DFT results

orthorhombic LiY (Cmmm) by PET-OMat-S (machine-learned potential) (remark: doubtful: the cell and its end members may not have kept one structure) → alloy formation energy referenced to the P63/mmc phases of lithium and yttrium 133.3 meV per atom
hexagonal LiY<sub>3</sub> (P6<sub>3</sub>/mmc) by HSE06 hybrid DFT (remark: doubtful: the cell and its end members may not have kept one structure) → alloy formation energy referenced to the P63/mmc phases of lithium and yttrium 203.0 meV per atom